Computed values

compound, case, theory, remark, result
a Si dangling bond (backed by two Ge and one Si) near the interface of HfO2/SiO2 on Si0.75Ge0.25(001) strained to Si, "0.6 Å into the Si0.75Ge0.25 from interface 4, the lower (001) face of Si0.75Ge0.25 against SiO2, total charge 0, reaction: Si• + H2 → Si-H + H", HSE06 hybrid DFT, "one path at one site in one model; the released atom ends up bonded, not free; an end point may not be fully relaxed; this method missed its lab check", relative energy of the initial state (zero: separated neutral dangling bond and H2 gas molecule) 0.33 eV; E(separated products) − E(separated reactants) 1.21 eV
clean Si0.75Ge0.25(001)-2×1, "band of the bend of SiH bonded to Ge and two Si (2 modes per cell) at the reacting site after the step SiH4(g) → SiH3* + H* (at the two atoms of one dimer (bare Si and bare Si)), 2.4 nm² cell", DFT (PBEsol), not checked against measurements; the product may have lower forms, absolute IR intensity A per cell (E-field perpendicular to the surface) 0.1 km/mol
gaseous NiBr(NH2), name: amidobromonickel, r2SCAN-D4//ωB97X-D3(BJ), "the singlet is spin-contaminated, so the true gap is probably about twice this", singlet–triplet electronic energy gap (E_S − E_T) 0.47 eV
Mo-site Nb paired with a neighbouring Te vacancy in free-standing ML 2H-MoTe2, -, rev-vdW-DF2, -, ground-state charge for electron chemical potential at midgap -1 e
surface reaction MoO2(C2H5)F_ads → MoO2F_ads + C2H5_ads over Mo(110), -, RPBE//rev-vdW-DF2, this method puts whole depositions too far uphill, reaction energy with each species adsorbed separately -0.46 eV
one adsorbed Ir atom at an A-type step (square microfacet) of Ir(111) with an alternating Ir–Ru step edge, -, transition-state theory on r2SCAN+rVV10 with PBEsol's prefactor, this method missed its lab check on barriers; the slab's magnetism may be an artefact; the added element's arrangement is assumed, "k_hop,down per path (T = 25 °C) 4800 s⁻¹; k_hop,down per path (T = 100 °C) 260000 s⁻¹; k_hop,down per path (T = 250 °C) 2.4e+07 s⁻¹; k_hop,down per path (T = 400 °C) 3e+08 s⁻¹"
surface-hydroxylated m-HfO2(-111) (2.3 OH_t and 2.3 OH_br per nm²), "surface O atom (bonded to 3 Hf, and to Mo of the adsorbate; 1.2 Å below the adsorbate-free surface's top heavy atom) beside the adsorbed product of the step O-MoF5* + H2O → O-MoF4(OH)* + HF (earlier: MoF6 binds at O-H and loses F as HF), coverage 0.76 per nm²", PBEsol ΔSCF on r2SCAN+rVV10 geometries, "its lab check passed, but had no case like this; the product may have lower forms", O 1s core-electron binding energy (CEBE) from the adsorbate-free substrate's vacuum level on a scale anchored to one measured line 536.10 eV; O 1s binding energy shift relative to the substrate peak 0.75 eV
H2S on the bare cobalt (0001) surface, "coverage 1.19 per nm², intact", vdW-DF2, "at best metastable, as a reacted form is lower in r2SCAN+rVV10", "min. d(S–Co), adsorbate S to surface Co 2.45 angstrom"